DFT results

Task: estimate the HISS result for an O vacancy in amorphous In-Ga-Zn oxide (In:Ga:Zn = 1:3:2) (168-atom sample no. 2) (remark: a learned potential made the glass; not checked against measurements).
Answer: long-range migration barrier from the deepest site (charge +2) 2.21 eV

Task: estimate the DFT-PBEsol result for TaN (#187) (WC-type structure, under a constant hydrostatic tension of 2 GPa, in shear on (0001) along [1-100], other stresses relaxed, stress and strain counted from the hydrostatic state).
Answer: true shear stress (at 15.2% shear strain) 27.9 GPa and true shear stress (at 17.5% shear strain) 26.9 GPa

Task: estimate the transition-state theory on HSE06-D3(BJ)//r2SCAN+rVV10 result for the reaction [C2HN3]H* + RuO4 → [C2HN3]ORuO2(OH)* at a full inhibitor layer of 1,2,4-triazole (bound by triazole + NH2* → C2H2N3* + NH3; 3.4 per nm²) on a-Si3N4 with 4.3 NH2/nm² and 4.3 NH/nm² (1.16 nm² cell, gas at 10 Pa) (remark: not checked against measurements; its edge-sharing tetrahedra may be unusually reactive; one patch of a glass that a learned potential made; the slab has a lower form; with estimated vibrations).
Answer: log10 of the net rate per site in s⁻¹, ignoring competing reactions (150 °C) -7.1, log10 of the net rate per site in s⁻¹, ignoring competing reactions (250 °C) -5.7 and log10 of the net rate per site in s⁻¹, ignoring competing reactions (350 °C) -4.7

Q: What does DFT (r2SCAN) give for a water interstitial (H2O or 2 OH) in amorphous In-Ga-Zn oxide of atomic ratio In:Ga:Zn = 3:2:1 (mean over sites beside voids) (remark: a learned potential made the glass; not checked against measurements, and a related check on crystals missed)?
A: The energy as two hydroxyls less that as the whole molecule is -0.55 eV.

Q: What does HSE06 (relaxed in HSE06) give for a-InGaZnO4:O_i (at a site where it rests at charge 0 as a peroxide ion, with O bonded to Zn at 1.97 Å, Zn at 2.02 Å, In at 2.52 Å, and O bonded to Ga at 1.92 Å, In at 2.23 Å) (remark: a learned potential made the glass; not checked against measurements, and a related check on crystals missed; one site in one model; a lower form of another sort isn't counted)?
A: The transition level below conduction band (0/-1) is 0.33 eV, the transition level below conduction band (-1/-2) is 1.32 eV, the transition level above valence band (0/-1) is 2.20 eV and the transition level above valence band (-1/-2) is 1.20 eV.

Task: estimate the CCSD(T)//PBE0-D3(BJ) result for the gas-phase reaction Zr(iPr)(NMe2)3 → ZrH(NMe2)3 + propene (remark: not checked against measurements).
Answer: reaction enthalpy at 298 K 96.4 kJ/mol

Task: estimate the harmonic transition-state theory on RPBE//rev-vdW-DF2 result for the reaction Ru(cymene)(chd)* → Ru(cyclo[CH2CHCHCHCHCH])(cymene)* + H* on Ru(0001) precovered with 5.0 H per nm² (1.59 nm² cell, chd: 1,3-cyclohexadiene, cymene: p-cymene) (remark: the search may have missed a lower arrangement of the layer; any barrier to entering the layer is left out; may be too fast, as any rise to the separated fragments isn't counted).
Answer: log10 of the reaction probability per collision from the gas (300 °C, if the layer doesn't block it) -15.6

Q: What does DFT (r2SCAN) give for an O vacancy near the interface of amorphous ZrO2 on amorphous Al2O3 (3.1 Å into the amorphous Al2O3 from interface 2, at a site bonded to 3 Al) (remark: one site in one model; a metastable level in HSE06; the defect moves or rebonds away from this site; not converged with the cell's size; a lower structure may be missing; the same calculation in HSE06 missed its lab check)?
A: The transition level above valence band of amorphous ZrO2 (+2/+1) is 3.97 eV.

Task: estimate the r2SCAN+rVV10//rev-vdW-DF2 result for RuO3(ads) → RuO2(ads) + O(ads) on Al-terminated RuAl(100) (remark: this method puts whole depositions too far uphill).
Answer: reaction energy (each species adsorbed separately) -1.06 eV

Task: estimate the r2SCAN+rVV10 result for rutile-type TiO2 with 2 substitutional Ga on the Ti sublattice and 1 vacancy on the O sublattice per 24-formula-unit cell (lowest arrangement found, stress-free, space group Amm2) (remark: not checked against measurements).
Answer: effective coordination number of Ga 4.9, largest displacement of Ga from its ideal site 0.26 Å and largest displacement of O from its ideal site 0.15 Å

Q: What does LC-ωPBE-D3(BJ)/SMD//B3LYP-D4 give for Si–Br bond scission by OH⁻(aq) in the SiH2(SiH3)–Br cluster representing a halogen-etched Si surface (3 further explicit waters, etchant at 1 mol/L, direct path with no adduct) (remark: this method missed its lab check; no saddle was found, so a constrained structure stands in for it)?
A: The Gibbs energy of the transition state relative to the separated reactants (Si-O forms, Si-Br breaks and H transfer, 25 °C) is 32.5 kJ/mol.

Q: What does DFT (r2SCAN) give for a freestanding 0.63-nm-thick (100)-oriented thin film of Mo (#229) (4 atomic layers, with 10.1 N atoms/nm² adsorbed in an ordered layer on the top face, 300 K, current along [001]) (remark: not checked against measurements; magnetic here, unlike the bulk, perhaps spuriously; functionals differ widely on its moments)?
A: The ballistic conductance per width (Fermi level shifted by -0.2 eV) is 7.93 G₀/nm, the ballistic conductance per width (Fermi level shifted by -0.1 eV) is 8.13 G₀/nm, the ballistic conductance per width (Fermi level shifted by +0.1 eV) is 9.02 G₀/nm and the ballistic conductance per width (Fermi level shifted by +0.2 eV) is 9.41 G₀/nm.

Task: estimate the RPBE + transition-state theory with a kT/h prefactor result for a Si dangling bond (backed by two Ge and one O) near the interface of HfO2/SiO2 on Si0.75Ge0.25(001) strained to Si (0.4 Å into the Si0.75Ge0.25 from interface 4, the lower (001) face of Si0.75Ge0.25 against SiO2, total charge 0, reaction: among the atoms of Si• + H2S, a step that breaks Hf-S and forms Si-S and Hf-H) (remark: one path at one site in one model; a more direct path may be much lower; not checked against measurements).
Answer: log10 of the zero-point-corrected forward rate per second (at 125 °C) 7.6, log10 of the zero-point-corrected forward rate per second (at 400 °C) 10.0, log10 of the zero-point-corrected reverse rate per second (at 125 °C) 10.4 and log10 of the zero-point-corrected reverse rate per second (at 400 °C) 11.6

Task: estimate the r2SCAN+rVV10//rev-vdW-DF2 result for the O-transfer step from adsorbed HCHO to the Ir(211) surface, HCHO* → CH2* + O* (remark: the same calculation in rev-vdW-DF2 missed its lab check).
Answer: activation barrier from the adsorbed reactant 1.05 eV and energy of the transition state relative to the gas-phase reactant -1.00 eV

Q: What does CCSD(T)//ωB97X-D3(BJ) give for the gas-phase dissociative electron attachment e⁻ + GaMe(NCO) → Ga(NCO)⁻ + CH3 (remark: not checked against measurements)?
A: The thermochemical threshold energy at 0 K is 0.54 eV.

Q: What does ωB97M-V//r2SCAN+rVV10 give for SiCl4 on an a-Ta2O5 surface with an OH density of 4.7 nm⁻² (coverage 0.79 per nm², intact) (remark: not checked against measurements; one small patch, and a learned potential made the glass; the surface is metastable, as it has a lower form; at best metastable, as a reacted form is lower in r2SCAN+rVV10)?
A: The adsorption energy (negative if bound) is -0.71 eV.

Task: estimate the hybrid DFT (HSE06) result for an O vacancy filled by one H in amorphous In-Ga-Zn oxide, In:Ga:Zn atomic ratio 5:1:3 (mean over sites) (remark: a learned potential made the glass; not checked against measurements; the RPA puts such levels lower in energy; leaves out sites that trap nothing, so probably too deep for the whole film; some of its traps are shallow in r2SCAN, and may ionise in a larger cell).
Answer: transition level below conduction band (+1/-1) -0.98 eV and transition level below conduction band (+1/-1, after any downhill hop at each charge) -1.24 eV

Q: What does HSE06 on r2SCAN geometries give for interstitial Na at the intrinsic stacking fault on (111) in ZnTe (F-43m) (charge +1) (remark: not checked against measurements)?
A: The segregation energy (on the lowest site in the fault, negative if bound, from the side of the polar fault on which the guest's energy is lower) is -0.193 eV.

Q: What does scalar-relativistic Hartree-Fock give for a single gas-phase pair of neutral He and Cs atoms (lowest electronic state found, relative to the separate atoms) (remark: not checked against measurements)?
A: The interaction energy (0.35 Å apart) is 671.6 eV, the interaction energy (0.4 Å apart) is 490.0 eV, the interaction energy (0.45 Å apart) is 370.1 eV, the interaction energy (0.5 Å apart) is 286.3 eV, the interaction energy (0.6 Å apart) is 176.9 eV and the interaction energy (0.7 Å apart) is 111.9 eV.

Q: What does DFT (LDA) give for monoclinic (P21/c) HfO2 with Si on 12.5% of the cation sites, with the dopants filling adjacent cation planes in turn, normal to the polar phase's b axis (stress-free, Hf28Si4O64 cell)?
A: The mean static permittivity (at fixed strain) is 18.1, the lowest principal static permittivity (at fixed strain) is 15.4, the middle principal static permittivity (at fixed strain) is 17.3 and the highest principal static permittivity (at fixed strain) is 21.6.

Q: What does CCSD(T)//ωB97X-D3(BJ) give for ion-pair production in the gas phase (e + HfCl(OH)3 → Hf(OH)3⁺ + Cl⁻ + e) (remark: not checked against measurements)?
A: The thermochemical threshold energy at 0 K is 8.27 eV.

Task: estimate the r2SCAN-D4//ωB97X-D3(BJ) result for the gas-phase silylation reaction CuCl + SiHCl3 → Cu(SiCl3) + HCl (remark: not checked against measurements).
Answer: reaction enthalpy at 298 K 39.6 kJ/mol

Task: estimate the hybrid DFT (HSE06) result for Cu on C's site in C (Fd-3m) (charge +1, spin 1, about C3v symmetry, nucleus: C with 4 C at 1.53 to 1.55 Å, 3.86 Å from the atom with the most spin, mean of 3 alike).
Answer: principal ¹³C hyperfine value (smallest in size) 8.19 MHz, principal ¹³C hyperfine value (middle in size) 8.30 MHz, principal ¹³C hyperfine value (largest in size) 14.3 MHz and core-polarization part of the isotropic ¹³C hyperfine coupling -1.89 MHz

Q: What does DLPNO-CCSD(T)/CBS//B3LYP-D4 plus ωB97M-V/SMD solvation give for the aqueous cleavage of the Si-Si bond of SiH2(OH)-SiH2BH3⁻ (a cluster model of boron-doped silicon) by HF2⁻ (3 further explicit waters, etchant at 1 mol/L, associative path) (remark: this method missed its lab check; continuum solvation is poor at so high a charge)?
A: The Gibbs energy of the reactant complex relative to the separated reactants (25 °C) is 22.6 kJ/mol, the Gibbs energy of the intermediate relative to the separated reactants (adduct, 25 °C) is 56.9 kJ/mol, the Gibbs energy of the second transition state relative to the separated reactants (Si-Si breaks and 2 H transfers, 25 °C) is 143.0 kJ/mol and the Gibbs energy of the product complex relative to the separated reactants (25 °C) is -100.9 kJ/mol.

Q: What does ωB97M-V//ωB97X-D3(BJ) give for gaseous Ti(OMe)4(OH2) (name: aquatetramethoxotitanium)?
A: The change in the cation's energy on relaxing from the neutral's geometry is -1.10 eV.

Task: estimate the HSE06 ΔSCF on r2SCAN+rVV10 geometries result for an F atom (bonded to Ti of the surface) of reacted F2 (split into 2 × F (on Ti)) on bare anatase TiO2(101) (coverage 0.86 per nm²) (remark: not checked against measurements; other products may be lower).
Answer: core-level F 1s binding-energy shift (relative to F bonded to F in gaseous F2) -7.29 eV

Task: estimate the ωB97M-V//PBE0-D3(BJ) result for the gas-phase reaction cymene → cyclo[C(C(CH2)(CH3))CHCHC(CH3)CHCH] + H2 (cymene: p-cymene) (remark: not checked against measurements).
Answer: reaction enthalpy at 298 K 120.0 kJ/mol

Task: estimate the HSE06 on r2SCAN geometries result for a Ga atom (bonded to 5 O; 3.85 Å from the defect) at interstitial H (charge +1; as a hydroxyl; nearest metals Ga at 2.2 Å, Ga at 2.3 Å, Ga at 2.6 Å, Ga at 2.8 Å and Ga at 3.4 Å) in amorphous GaZnO_x (Ga/Zn = 2/1) (remark: such values missed their lab check; a learned potential made the glass).
Answer: quadrupole coupling C_Q of ⁷¹Ga 17.0 MHz

Q: What does rev-vdW-DF2//r2SCAN+rVV10 give for the etch step *Rh + *O → RhO(g) (the Rh is an adatom, and takes O from the terrace) on Rh(111) with 1.0 O per nm² on its terrace (0.99 nm² cell) (remark: not checked against measurements; its electronic state is in doubt; r2SCAN+rVV10's magnetism here may be an artefact)?
A: The reaction energy (to the adsorbed products, before desorption) is 0.21 eV.

Task: estimate the rev-vdW-DF2//r2SCAN+rVV10 result for the H2Se/m-HfO2(-111) adsorption system, fluorinated surface with 18.3 fluorine atoms/nm² (coverage 0.76 per nm², intact) (remark: not checked against measurements; the surface is metastable, as it has a lower form; a bond of the surface opens).
Answer: adsorption energy (negative if bound) -0.50 eV

Q: What does r2SCAN+rVV10 give for a Pca2_1 Hf0.5Zr0.5O2 (110) slab in vacuum (8 cation layers) (polar axis c, Hf and Zr in alternate planes, with 4 H2O taken up on each face per 37 Å² cell) (remark: not checked against measurements; some molecules are loosely bound and turn easily; sensitive to the arrangement of H)?
A: The magnitude of the difference between its faces' vacuum levels is 0.00 eV and the change in ionisation energy from the bare film (from the bulk band edge, mean of both faces) is 0.63 eV.

Task: estimate the r2SCAN+rVV10//rev-vdW-DF2 result for the reaction Ni(CH3N(CH3)CH2C(CH3)O)(dmap)* → Ni(dmap)* + CH3N(CH3)CH2C(CH3)O* on Al/Ni-terminated NiAl(110) (dmap: 1-dimethylamino-2-propoxide) (remark: this method puts whole depositions too far uphill).
Answer: reaction energy (each species adsorbed separately) -0.07 eV